Calculated properties

PBEsol on HSE06 geometries predicts that the Mg-Ti pair (Mg_Zr–Ti_Zr) in monoclinic zirconium oxide (space group P2_1/c) (charge -1, spin 1/2, about C1 symmetry, nucleus: Zr with 7 O at 2.06 to 2.26 Å, 2.26 Å from the atom with the most spin) (remark: this charge is never the stable one; the isotropic part is numerically unsure by about 3 MHz; the isotropic part lacks core polarization) has a ⁹¹Zr isotropic hyperfine coupling constant of 8.91 MHz.